First-principles data

Task: estimate the r2SCAN+rVV10 result for pyridine adsorbed on Ge(111), with one Cl on each top Ge atom (molecular adsorbate, areal density 0.80 nm⁻²).
Answer: E_def(surface) 0.00 eV, E(adsorbate in adsorbed geometry) − E(relaxed free adsorbate) 0.00 eV, interaction energy of the strained adsorbate and surface in the distortion/interaction analysis -0.31 eV and nonlocal dispersion contribution to the adsorption energy -0.21 eV